Simulation summary

compound & symmetry & case & method & remark & result \\
\hline
CaCo$_{2}$P$_{2}$ & I4/mmm & (100)-oriented surface, thickness t = 5.7 Å & PET-OMat-S (machine-learned potential) & - & surface energy 1.2 J/m² \\
vacancy-ordered double perovskite rubidium hexabromotitanate(IV) & - & point defect Br$_\text{i}^{0}$, 36-atom simulation cell & r²SCAN+D3(BJ)-ATM & doubtful & calculated widest gap near the Fermi level 1.278 eV \\